Formula & Space group & Theory & Result \\
\hline
Th$_2$Sb$_3$Se & P4mm & r2SCAN & ρ$_{calc}$ 8.80 g/cm³; E$_{compound}$ − E$_{competing}$ phases -8 meV/atom; atomization energy per atom 4.87 eV atom⁻¹; density of states at the Fermi energy 0.21 per eV per atom \\
Pd$_6$ZrY & P4/mmm & r2SCAN & ρ$_{calc}$ 10.27 g/cm³; E$_{compound}$ − E$_{competing}$ phases -5 meV/atom; atomization energy per atom 5.18 eV atom⁻¹; density of states at the Fermi energy 0.19 per eV per atom \\
Zr$_4$ScN & C2/c & r2SCAN & ρ$_{calc}$ 5.77 g/cm³; E$_{compound}$ − E$_{competing}$ phases 64 meV/atom; atomization energy per atom 5.93 eV atom⁻¹; density of states at the Fermi energy 0.96 per eV per atom \\
SnAl$_2$Ti$_5$ & I4/mmm & r2SCAN & ρ$_{calc}$ 5.03 g/cm³; E$_{compound}$ − E$_{competing}$ phases 12 meV/atom; atomization energy per atom 4.61 eV atom⁻¹; density of states at the Fermi energy 0.71 per eV per atom \\
SrNi2Ir3 & P6/mmm & r2SCAN & ρ$_{calc}$ 13.36 g/cm³; E$_{compound}$ − E$_{competing}$ phases 33 meV/atom; atomization energy per atom 5.58 eV atom⁻¹; density of states at the Fermi energy 0.94 per eV per atom \\
Sc$_5$CS$_4$ & I4/m & r2SCAN & ρ$_{calc}$ 3.60 g/cm³; E$_{compound}$ − E$_{competing}$ phases 23 meV/atom; atomization energy per atom 5.86 eV atom⁻¹; density of states at the Fermi energy 0.44 per eV per atom \\
Sr2RhO4 & I4/mmm & r2SCAN & ρ$_{calc}$ 5.94 g/cm³; E$_{compound}$ − E$_{competing}$ phases 13 meV/atom; atomization energy per atom 5.10 eV atom⁻¹; density of states at the Fermi energy 0.29 per eV per atom \\
Fe$_4$LaRbAs$_4$ & P4/mmm & r2SCAN & ρ$_{calc}$ 5.95 g/cm³; E$_{compound}$ − E$_{competing}$ phases 28 meV/atom; atomization energy per atom 4.04 eV atom⁻¹; density of states at the Fermi energy 0.29 per eV per atom \\
A-site-ordered perovskite Mn$_4$Cu$_3$YO$_{12}$ & - & r2SCAN+U & ρ$_{calc}$ 6.00 g/cm³; E$_{compound}$ − E$_{competing}$ phases 6 meV/atom; density of states at the Fermi energy 0.14 per eV per atom \\
RuSm$_2$ & Pnma & r2SCAN & ρ$_{calc}$ 8.89 g/cm³; E$_{compound}$ − E$_{competing}$ phases 35 meV/atom; density of states at the Fermi energy 0.64 per eV per atom \\
Cd3BeTe4 & I-42m & r2SCAN+rVV10 & ρ$_{calc}$ 5.73 g/cm³; E$_{compound}$ − E$_{competing}$ phases 15 meV/atom; atomization energy per atom 2.72 eV atom⁻¹ \\
Re$_2$ThSi$_2$ & Imma & r2SCAN & ρ$_{calc}$ 12.26 g/cm³; E$_{compound}$ − E$_{competing}$ phases -15 meV/atom; atomization energy per atom 6.61 eV atom⁻¹; density of states at the Fermi energy 0.38 per eV per atom \\